With HSE06 on r2SCAN geometries, we obtain for P on Ge's site at the Lomer edge dislocation in Ge in Fd-3m (Burgers vector 1/2⟨110⟩, line along ⟨110⟩, glide plane (001), core structure: 5/7 ring, one defect per 16.1 Å of line) (remark: not checked against measurements; an electronic state is unsure; the crystal between the cell's cores is strongly sheared) a stable q (core site, E_F 12% of the way from VBM to CBM) of 1 e and a most stable charge state in the bulk with the Fermi level 12% of the way up the gap of 1 e.

Calculations on an added Cu atom in a-MgAl2O4 (E_F = E_g/2 above the VBM) with DD-PBE0 on r2SCAN geometries (remark: not checked against measurements; a learned potential made the glass) yield a preferred charge state of 1 e.

With r²SCAN, we obtain for an added Na atom in a-Al2SiO5 (E_F = E_g/2 above the VBM) (remark: not checked against measurements; a learned potential made the glass) a preferred charge state of 1 e.

Calculations on an additional In atom in carbon-doped oxide (SiCOH) with one methyl per Si atom (E_F = E_g/2 above the VBM) with r²SCAN (remark: not checked against measurements; the glass is a bond-switching model) yield a preferred charge state of 1 e.

Calculations on interstitial H at the C core of the Lomer edge dislocation in SiC in F-43m (Burgers vector 1/2⟨110⟩, line along ⟨110⟩, glide plane (001), core structure: 5/7 ring, one defect per 12.3 Å of line) with HSE06 on r2SCAN geometries (remark: not checked against measurements; the crystal between the cell's cores is strongly sheared) yield a most stable charge state at the dislocation core with the Fermi level at mid-gap of 1 e, a ground-state charge of the defect in bulk material away from the dislocation, E_F at the middle of the band gap of 1 e, a core-site defect level (+1/0) above bulk E_v of 1.65 eV, a core-site defect level (0/-1) above bulk E_v of 2.03 eV and an ε(+1/-1) − E_VBM in the bulk of 1.75 eV.

Calculations on an excess Cu atom dissolved in porous OSG (SiCOH) at two methyl groups per three Si (E_F = E_g/2 above the VBM) with r²SCAN (remark: not checked against measurements; the glass is a bond-switching model) yield a preferred charge state of 1 e.

With PBEsol on r2SCAN geometries, we obtain for an extra Sb atom in amorphous Si3N4 (Fermi level at mid-gap) (remark: not checked against measurements; a learned potential made the glass; the guest binds to a flaw of the glass in some cells) a preferred charge state of 1 e.

Calculations on an extra ruthenium atom in sp² amorphous BN (E_F = E_g/2 above the VBM) with r2SCAN+rVV10 on r2SCAN geometries (remark: not checked against measurements; the glass is a bond-switching model) yield a preferred charge state of 0.00 e.

Calculations on an added Cu atom in a-TiO2 (E_F = E_g/2 above the VBM) with r²SCAN (remark: not checked against measurements; a learned potential made the glass) yield a preferred charge state of 2 e.

With HSE06 on r2SCAN geometries, we obtain for an excess Co atom dissolved in fluorosilicate glass (SiOF) at 7% F (E_F = E_g/2 above the VBM) (remark: not checked against measurements; the glass is a bond-switching model) a preferred charge state of 1 e.

Calculations on an extra copper atom in sp² amorphous BN (E_F = E_g/2 above the VBM) with r²SCAN (remark: not checked against measurements; the glass is a bond-switching model; the guest binds to a flaw of the glass in some cells) yield a preferred charge state of 1 e.

Calculations on an added Y atom in a-Si4O5N2 (E_F = E_g/2 above the VBM) with r2SCAN+rVV10 on r2SCAN geometries (remark: not checked against measurements; a learned potential made the glass) yield a preferred charge state of 1 e.

Calculations on an added Na atom in a-TeO2 (E_F = E_g/2 above the VBM) with HSE06 on r2SCAN geometries (remark: not checked against measurements; a learned potential made the glass) yield a preferred charge state of 1 e.

With PBEsol on r2SCAN geometries, we obtain for an extra Li atom in hydrogenated amorphous silicon nitride (SiN:H) with 20% H (Fermi level at mid-gap) (remark: not checked against measurements; the glass is a bond-switching model) a preferred charge state of 1 e.

With HSE06 on r2SCAN geometries, we obtain for S on N's site at the threading screw (c-type) dislocation in GaN in P63mc (Burgers vector [0001], line along [0001], lowest core structure found, one defect per 10.4 Å of line) (remark: not checked against measurements) a most stable charge state at the dislocation core with the Fermi level at mid-gap of 1 e, a ground-state charge of the defect in bulk material away from the dislocation, E_F at the middle of the band gap of 1 e and a core-site defect level (+1/-1) above bulk E_v of 2.79 eV.

With HSE06 on r2SCAN geometries, we obtain for an extra Na atom in amorphous WO3 (Fermi level at mid-gap) (remark: not checked against measurements; a learned potential made the glass) a preferred charge state of 1 e.

With r²SCAN, we obtain for an interstitial Ni solute atom in organically modified silicate glass (SiCOH) with two methyl groups to every three Si (E_F = E_g/2 above the VBM) (remark: not checked against measurements; the glass is a bond-switching model; a higher charge may be more stable) a preferred charge state of 1 e.

With r²SCAN, we obtain for an added Sb atom in a-Al2O3 (E_F = E_g/2 above the VBM) (remark: not checked against measurements; a learned potential made the glass) a preferred charge state of 1 e.

With HSE06 on r2SCAN geometries, we obtain for an added Cu atom in a-TeO2 (E_F = E_g/2 above the VBM) (remark: not checked against measurements; a learned potential made the glass) a preferred charge state of 1 e.

Calculations on C substituting for Si at the interstitial-type Frank partial in Si in Fd-3m, no. 227 (Burgers vector 1/3⟨111⟩, line along ⟨110⟩, fault plane (111), core structure: 5/7 ring, with every atom fourfold, one defect per 15.4 Å of line) with HSE06 on r2SCAN geometries (remark: not checked against measurements) yield a most stable charge state at the dislocation core with the Fermi level at mid-gap of 0.00 e and a ground-state charge of the defect in bulk material away from the dislocation, E_F at the middle of the band gap of 0.00 e.

With HSE06 on r2SCAN geometries, we obtain for Ga on Al's site at the threading mixed (a+c) dislocation in AlN in P63mc (Burgers vector 1/3⟨11-23⟩, line along [0001], glide plane (1-100), lowest core structure found, one defect per 10.0 Å of line) (remark: not checked against measurements) a most stable charge state at the dislocation core with the Fermi level at mid-gap of 0.00 e, a ground-state charge of the defect in bulk material away from the dislocation, E_F at the middle of the band gap of 0.00 e and a core-site defect level (0/-2) above bulk E_v of 3.43 eV.

With HSE06 on r2SCAN geometries, we obtain for an interstitial Ru impurity in hydrogenated silicon nitride dielectric (amorphous SiN:H, [H] = 20 at.%) (E_F = E_g/2 above the VBM) (remark: not checked against measurements; the glass is a bond-switching model) a preferred charge state of 0.00 e.

With DD-PBE0 on r2SCAN geometries, we obtain for Li interstitial in hydrogenated amorphous silicon carbonitride (a-SiCN:H, 39 at.% H) (E_F = E_g/2 above the VBM) (remark: not checked against measurements; the glass is a bond-switching model) a preferred charge state of 1 e.

With r2SCAN+rVV10 on r2SCAN geometries, we obtain for an extra potassium atom in sp² amorphous BN (E_F = E_g/2 above the VBM) (remark: not checked against measurements; the glass is a bond-switching model; the guest binds to a flaw of the glass in some cells) a preferred charge state of 1 e.

With r2SCAN+rVV10 on r2SCAN geometries, we obtain for an added Li atom in a-Ga2O3 (E_F = E_g/2 above the VBM) (remark: not checked against measurements; a learned potential made the glass) a preferred charge state of 1 e.

Calculations on an added Mg atom in a-LaAlO3 (E_F = E_g/2 above the VBM) with r²SCAN (remark: not checked against measurements; a learned potential made the glass) yield a preferred charge state of 2 e.

With r²SCAN, we obtain for an added Mg atom in a-AlN (E_F = E_g/2 above the VBM) (remark: not checked against measurements; a learned potential made the glass) a preferred charge state of 2 e.

With PBEsol on r2SCAN geometries, we obtain for an extra Na atom in phosphosilicate glass with one P to eight Si (Fermi level at mid-gap) (remark: not checked against measurements; the glass is a bond-switching model) a preferred charge state of 1 e.

Calculations on an extra Ir atom in hydrogenated amorphous silicon carbonitride (SiCN:H) with 39% H (Fermi level at mid-gap) with DD-PBE0 on r2SCAN geometries (remark: not checked against measurements; the glass is a bond-switching model) yield a preferred charge state of 0.00 e.

With r²SCAN, we obtain for an added Cu atom in a-Zn2SiO4 (E_F = E_g/2 above the VBM) (remark: not checked against measurements; a learned potential made the glass) a preferred charge state of 1 e.

Calculations on an interstitial Rh atom in a-SiC:H with 42% H (E_F = E_g/2 above the VBM) with r2SCAN+rVV10 on r2SCAN geometries (remark: not checked against measurements; the glass is a bond-switching model; no lower charge was tried) yield a preferred charge state of -1 e.

Calculations on an extra Sr atom in organosilicate glass (SiCOH) with CH2 as a quarter of its bridges (Fermi level at mid-gap) with PBEsol on r2SCAN geometries (remark: not checked against measurements; the glass is a bond-switching model) yield a preferred charge state of 2 e.